the Sr<sub>2</sub>OTe(110) surface (No. 63) (thickness t = 12.2 Å) was studied in HISS+SOC, where its calculated smallest direct gap equals 2.588 eV.
Va<sub>Se</sub> (q = 0) in Ba<sub>3</sub>SSe<sub>2</sub> (No. 164) (24-atom supercell, referenced to the pure elements) was studied in DFT-r2SCAN, where its formation energy E<sub>f</sub> equals 5.12 eV.
Within DFT-PBEsol, MgHgZn<sub>2</sub>Te<sub>4</sub> (magnesium mercury zinc telluride) (No. 121) is found to have a CBM effective mass of 0.08 mₑ.
Within DFT-r2SCAN, the aluminium(001) surface (No. 225) (thickness t = 8.0 Å) is found to have a WF of 4.39 eV. Experiment gives it a work function of 4.41 eV (fcc, (001) face).